Computed values

Compound  Case  Method  Remark  C 1s core ionization energy (relative to the vacuum level of the surface with no adsorbate, calibrated using one experimental peak) [eV]
α-cristobalite SiO$_2$(101) slab with single (Q3) silanols at a coverage of 4.9 nm⁻²  C atom (in C2H9N2Si; bonded to 3 H and Si; one of 2 alike) of the adsorbed product of the step O-SiMe2(NMe2)* + N2H4 → O-SiMe2(NHNH2)* + HNMe2 (earlier: SiMe2(NMe2)2 binds at O-H and loses NMe2 as HNMe2), θ = 0.61 nm⁻²  PBEsol ΔSCF on r2SCAN+rVV10 geometries  its lab check passed, but had no case like this; the product may have lower forms  290.11